{"formula": "a free-standing (-111) film of 6 cation layers cut from monoclinic (P21/c) ZrO2", "case": "bare, doped with 2 N for O and 1 O vacancy per 44 Å² cell, dopants in the outermost cation layer", "xc": "r2SCAN+rVV10", "remark": "this method missed its lab check", "segregation energy from the film's middle (negative if favorable) [eV per N]": -0.543}
{"formula": "slab model of the orthorhombic Pca21 Hf0.5Zr0.5O2 (100) surface (free-standing, 6 cation layers)", "case": "polar axis c, Hf and Zr in alternate planes, 1×2 cell, bare, doped with 2 N for O and 1 O vacancy per 51 Å² cell, dopants in the second cation layer at the face with the lower vacuum level before doping", "xc": "LDA on r2SCAN+rVV10 geometries", "remark": "the same calculation in r2SCAN+rVV10 missed its lab check; the doped film is only metastable with the dopants in the middle", "segregation energy from the film's middle (negative if favorable) [eV per N]": -0.218}
{"formula": "freestanding (101)-oriented tetragonal HfO2 (P42/nmc) thin film with a thickness of 6 cation layers", "case": "indexed on a 3.6 × 3.6 × 5.2 Å cell, bare, doped with 2 N for O and 1 O vacancy per 45 Å² cell, dopants in the outermost cation layer", "xc": "r2SCAN on r2SCAN+rVV10 geometries", "remark": "the same calculation in r2SCAN+rVV10 missed its lab check; the doped film is only metastable; the doped film is only metastable with the dopants in the middle", "segregation energy from the film's middle (negative if favorable) [eV per N]": -0.321}